DFT results

Calculations on the TlCrVI6 (11-20) surface (space group P312) (slab thickness = 7.1 Å) with TASK yield a max. atomic spin moment ms of 3.862 μB.
Calculations on CsK2I2Br (space group Cmmm) with r²SCAN yield a V/N of 47.9 Å3/atom.
Calculations on L12 Pt3Sn (space group Pm-3m) with optB88-vdW yield a D(E) averaged from about 0.4 eV below to about 0.4 eV above EF of 0.350 states/eV per atom.
Calculations on Ag_Hg (site 1 of 2) in CuHg2BS4 (space group I-4) (1 of 8 replaced) with r²SCAN yield a cell length a of 5.465 Å, a lattice parameter c of 10.23 Å, a mean distance between the dopant and its 4 nearest neighbours of 2.514 Å and a relative variation of the volume per atom of -0.618 %.
Calculations on Mg6Pd2AlGa (space group Pmm2) with HISS+SOC yield a calculated VBM–CBM gap of 0.00 eV.
With HSE06, we obtain for MgZnSeTe (space group R3m) a calculated VBM–CBM gap of 2.46 eV.
With SevenNet-0 (machine-learned potential), we obtain for v_Zr^× in Zr2Cu2GeSiAs2 (space group P-4m2) (32-atom supercell, referenced to the pure elements) a defect formation enthalpy ΔHf of 3.44 eV.
With r²SCAN, we obtain for the RhCo3 (110) surface (space group P4/mmm) (slab thickness = 7.2 Å) a calculated VBM–CBM gap of 0.00 eV.
Calculations on the (010) surface of Ca3Zn4 (space group Immm) (6.6 Å film) with r2SCAN+rVV10 yield a surface energy per unit area of 0.98 J/m2.
Calculations on Ge substituting for O in rutile SnO2 (space group P42/mnm) (6.25% Ge) with r²SCAN yield a strong-absorption edge at α = 10 × 10⁴ cm⁻¹ of 3.049 eV, a R(589 nm) of 16.29 %, an optical constant n at 589 nm of 2.336, an absorption index k at 589 nm of 0.184, an optical constant n at 193 nm of 2.222 and an absorption index k at 193 nm of 0.846.
With MACE-MPA-0+D3(BJ) (machine-learned potential), we obtain for In2TeSe (space group P6_3mc) a formation enthalpy of -0.37 eV atom⁻¹.
Calculations on Ga_Se^× in TlSe-type InGaSe2 (space group I4/mcm) (32-atom supercell, referenced to the pure elements) with HSE06 (remark: doubtful: it includes the strain energy of another functional's geometry) yield a defect formation enthalpy ΔHf of 2.78 eV.
With HSE06, we obtain for the Mn2Co3Al (010) surface (space group Cmmm) (slab thickness = 11.9 Å) (remark: doubtful: it includes the strain energy of another functional's geometry) a surface energy per unit area of 1.65 J/m2.
Calculations on Cd_Mo in molybdenum diphosphide (space group Cmc2_1) (1 of 12 replaced) with OFR2 yield a D(E) averaged from about 0.4 eV below to about 0.4 eV above EF of 0.248 states/eV per atom.
With PBEsol, we obtain for a neutral Y vacancy (next to 3 S and 3 Se) in Y6Se2S3 (space group P-1) (33-atom cell, from the pure elements) (remark: doubtful: it relaxed to a cell whose proportions differ from the given one's by over 8%) a defect formation enthalpy ΔHf of 1.83 eV.
With PBEsol, we obtain for HfTi4C2N3 (space group I4mm) an elastic stiffness c33 of 568.3 GPa, an elastic stiffness c44 of 172.9 GPa, a Poisson's ratio νH in the Hill approximation of 0.208, a polycrystalline longitudinal sound velocity of 8.662 km s⁻¹, a transverse acoustic velocity vT in polycrystalline form of 5.258 km s⁻¹ and a Debye temperature from elastic wave velocities of 801.5 K.